Computed values

Q: What does r²SCAN give for the Tl₂MnSnTe₄(110) surface (I4̄2m) (remark: may be polar)?
A: The specific surface energy is 0.4 J/m².

Q: What does HSE06 give for barium zincate (P3₁21)?
A: The calculated band gap is 4.0 eV.

Task: estimate the r²SCAN result for Ga2Al4O9 (C2/m).
Answer: shear modulus 101 GPa and Young modulus 259 GPa

Q: What does r2SCAN+rVV10 give for AlSiO₃ (P3̄1m)?
A: The a-axis lattice thermal conductivity at 300 K (r2SCAN, phonon BTE) is 72.38 W/m-K, the b-axis κ_l at T = 300 K obtained by solving the BTE with the r²SCAN functional is 72.38 W/m-K, the κ_ph ∥ c (300 K, BTE, r2SCAN) is 47.49 W/m-K, the phonon mean free path at which the normalized cumulative κ_L reaches 0.5 (BTE with r2SCAN, T = 300 K) is 146.7 nm, the r2SCAN-BTE orientationally averaged lattice thermal conductivity at 300 K in the isotopically pure limit is 64.46 W/m-K and the r2SCAN BTE 4ph share of heat-carrying phonon scattering at T = 300 K is 1.7 %.

Q: What does r2SCAN with the coupling to phonons give for Hf3ZrN4 (P63/mmc)?
A: The Sommerfeld constant γ from r2SCAN is 6.08 mJ/(mol K²).

Task: estimate the HSE06 result for Ag4W5O17 (P-1).
Answer: net magnetization 0.0 Bohr magnetons per atom

Task: estimate the PBEsol result for La₂InSb₄ (P4̄m2) (wavelength: 555, thickness: 200).
Answer: minimum principal-axis plasma energy ħω_p,min 1.72 eV, E_p,mid/E_p,max of the three principal plasma energies 1, R at 555 nm 52 %, plasmonic quality factor −ε_1/ε_2 at 555 nm 0.00, perceptual lightness L* 77.3 and a* value -3

Q: What does r²SCAN give for Sr₂Ir (Fm3̄m)?
A: The K_0 is 41 GPa.